r2SCAN molecular dynamics gives the recoil ejection of SiF3 from the surface of a-SiO2 with OH (reconstructed) + 5.5 HF nm⁻² (SiF3 launched as a whole with 23.74 eV along the outward normal, its Si having 2 bonds to surface O and lying 1.77 Å below the outermost atom, 1.45 nm² surface cell, T = 0 K, single trajectory) (remark: a learned potential made the glass) a force pulling the SiF3 back (at 69.27 fs) of 1.76 eV/Å, a force pulling the SiF3 back (at 84.94 fs) of 0.27 eV/Å, a force pulling the SiF3 back (at 101.28 fs) of -0.47 eV/Å and a force pulling the SiF3 back (at 117.78 fs) of -0.08 eV/Å.